Simulation summary

Task: estimate the DD-PBE0 on HSE06 geometries result for interstitial Cu in monoclinic HfO2 in P21/c (charge +2, spin 1/2, about Ci symmetry, nucleus: Hf with 7 O at 2.03 to 2.25 Å, 3.78 Å from the atom with the most spin, mean of 2 alike) (remark: hardly checked against measurements for such a metal; the isotropic part lacks core polarization).
Answer: isotropic ¹⁷⁷Hf hyperfine coupling a 1.65 MHz and axial ¹⁷⁷Hf hyperfine coupling b (A∥ = a + 2b) 0.63 MHz